PBEsol predicts that Ba2LuBiAu2Te6 [C2/m] (remark: without LO-TO splitting) has a highest Γ-point phonon frequency of 139 cm-1.